crystal, space group, functional, bulk elastic modulus [GPa]
HfSi29N40, "Pm, no. 6", r2SCAN meta-GGA, 247